DFT results

When a Zn atom (neighbours O at 1.93, 1.96 and 1.98 Å; H at 1.76 Å; nearest metal Ga at 2.97 Å; 1.76 Å from the defect) at an O vacancy holding one H (charge 0; as H on metal; the missing O was bonded to 2 Ga and 1 Zn; nearest metals Ga at 1.8 Å, Ga at 1.8 Å, Zn at 1.9 Å, Zn at 3.3 Å and Zn at 3.4 Å) in amorphous gallium zinc oxide with an atomic Ga:Zn ratio of 1:5 is calculated with LAK on r2SCAN geometries (remark: a learned potential made the glass; it may ionize in a larger cell; this form is never the stable one in HSE06), the s-projected atomic spin population (PAW sphere) is -0.003 electrons, the p-electron spin moment of the atom within its PAW sphere is 0.000 electrons and the d component of the site-projected spin magnetisation (PAW sphere) is 0.010 electrons.
We ran LAK on r2SCAN geometries on an O atom (neighbours In at 2.14 Å (which has 5 O), In at 2.23 Å (6 O), In at 2.30 Å (6 O), In at 2.33 Å (4 O); 2.84 Å from the defect) at an O vacancy with one H 3.3 Å away (charge 0; as H on metal; the missing O was bonded to 1 In and 2 Zn; the metals nearest to the vacant site are In at 2.0 Å, In at 2.0 Å, In at 2.6 Å, In at 2.7 Å and In at 3.8 Å) in amorphous indium zinc oxide with an atomic In:Zn ratio of 2:1 (remark: a learned potential made the glass; it may ionize in a larger cell; this form is never the stable one in HSE06) and found that its s-projected atomic spin population (PAW sphere) is 0.006 electrons and its p-electron spin moment of the atom within its PAW sphere is 0.050 electrons.
When an H atom (neighbours Ga at 1.63 Å (which has 3 O), Zn at 1.87 Å (3 O); nearest O at 2.77 and 2.81 Å) at an O vacancy holding one H (charge 0; as H on metal; the missing O was bonded to 2 Ga and 1 Zn; nearest metals Zn at 1.7 Å, Ga at 1.8 Å, Ga at 2.2 Å, Zn at 3.8 Å and Zn at 3.8 Å) in amorphous gallium zinc oxide with an atomic Ga:Zn ratio of 2:1 is calculated with LAK on r2SCAN geometries (remark: a learned potential made the glass; the structure isn't a minimum in HSE06; it may ionize in a larger cell; this form is never the stable one in HSE06), the s-projected atomic spin population (PAW sphere) is 0.009 electrons.
When an In atom (neighbours O at 2.07, 2.09, 2.16, 2.17 and 2.21 Å; nearest metal Ga at 3.00 Å; 5.84 Å from the defect) at an O vacancy holding one H (charge 0; as H on metal; the missing O was bonded to 1 In, 1 Ga and 1 Zn; nearest metals Ga at 1.7 Å, Zn at 2.2 Å, In at 2.6 Å, Zn at 3.1 Å and Zn at 3.5 Å) in InGaZnO4 (amorphous, low density, 5.53 g/cm³) is calculated with DFT-r2SCAN (remark: a learned potential made the glass; this form is never the stable one in HSE06), the s-projected atomic spin population (PAW sphere) is 0.006 electrons, the p-electron spin moment of the atom within its PAW sphere is 0.003 electrons and the d component of the site-projected spin magnetisation (PAW sphere) is 0.001 electrons.
When a Ga atom (neighbours O at 1.86, 1.90, 1.99 and 2.11 Å; nearest metal Ga at 2.92 Å; 1.92 Å from the defect) with the most spin in its sphere at an O vacancy with one H 3.1 Å away (charge 0; as H on metal; the missing O was bonded to 1 In and 2 Ga; the metals nearest to the vacant site are Ga at 1.9 Å, Ga at 2.2 Å, In at 2.2 Å, Ga at 2.6 Å and Ga at 3.5 Å) in amorphous indium gallium oxide with an atomic In:Ga ratio of 1:1 is calculated with HSE06 on r2SCAN geometries (remark: a learned potential made the glass; it may ionize in a larger cell; this form is never the stable one in HSE06), the s-projected atomic spin population (PAW sphere) is 0.100 electrons, the p-electron spin moment of the atom within its PAW sphere is 0.088 electrons and the d component of the site-projected spin magnetisation (PAW sphere) is 0.006 electrons.
When an H atom (neighbours Ga at 1.66 Å (which has 3 O), Ga at 1.83 Å (3 O); nearest O at 2.61 and 2.65 Å) at an O vacancy holding one H (charge 0; as H on metal; the missing O was bonded to 3 Ga; nearest metals Ga at 1.6 Å, Ga at 2.0 Å, Ga at 2.1 Å, Zn at 3.2 Å and Zn at 3.3 Å) in amorphous gallium zinc oxide with an atomic Ga:Zn ratio of 1:1 is calculated with DFT-r2SCAN (remark: a learned potential made the glass; it may ionize in a larger cell; this form is never the stable one in HSE06), the s-projected atomic spin population (PAW sphere) is 0.030 electrons.